[rev-vdW-DF2//r2SCAN+rVV10] clean W(110) surface, reaction MoO2Br2 → MoO2Br* + Br*, 1.13 nm² of surface per supercell (remark: r2SCAN+rVV10 missed its lab check on barriers; a higher saddle may lie on the way; the saddle may be that of another motion): E_TS − E(separated reactants) = -5.03 eV, maximum activation energy from any minimum along the reaction path = 0.20 eV